Computed values

We ran r2SCAN+rVV10 with HSE06 band edges on a missing zinc atom (v_Zn) in Zn₃BeTe₄ [I4̄2m] (Wyckoff 2a (0, 0, 0), at the chemical potential limit that most favors the defect) and found that its defect formation energy ΔHD,q (q = +2, EF = EV) is 2.30 eV, its defect formation energy ΔHD,q (q = 0, EF = EV) is 1.95 eV, its defect formation energy ΔHD,q (q = -1, EF = EV) is 2.13 eV and its defect formation energy ΔHD,q (q = -2, EF = EV) is 2.64 eV.
We ran r2SCAN with HSE06 band edges on a missing silver atom (v_Ag) in wurtz-stannite Ag₂CdGeS₄ (growth conditions most conducive to defect formation) and found that its defect formation energy ΔHD,q (q = +1, EF = EV) is 0.93 eV, its defect formation energy ΔHD,q (q = 0, EF = EV) is 1.01 eV and its defect formation energy ΔHD,q (q = -1, EF = EV) is 1.12 eV.
When Cu vacancy in CuNb3O8 [P21/c] (in the growth that favours it most) is calculated with r2SCAN with HSE06 band edges (remark: further charges may be stable), the defect formation energy ΔHD,q (q = -1, EF = EV) is 0.81 eV.
We ran r2SCAN with HSE06 band edges on a gallium-on-zinc antisite (Ga_Zn) in ZnGaAlO₄ [Imma] (growth conditions most conducive to defect formation) and found that its defect formation energy ΔHD,q (q = +1, EF = EV) is -3.72 eV and its defect formation energy ΔHD,q (q = 0, EF = EV) is 1.33 eV.